DFT results

1. interstitial molecular O<sub>2</sub> in amorphous InGaZnO<sub>4</sub> quenched at 270 K/ps, at a site beside a void where it rests at charge 0 as a triplet O2 molecule, with O bonded to no metal, and O bonded to no metal: HSE06 (relaxed in HSE06) (remark: a learned potential made the glass; not checked against measurements, and a related check on crystals missed; one site in one model; includes a lasting rearrangement of the glass) effective correlation energy U -0.19 eV